{"compound": "Sc2CoIn", "space_group": "P4/mmm", "system": "-1.5% biaxial strain in the (100) plane", "method": "PET-OMat-S (machine-learned potential)", "remark": "without LO-TO splitting", "maximum zone-center phonon frequency (no LO-TO splitting) [cm⁻¹]": 266}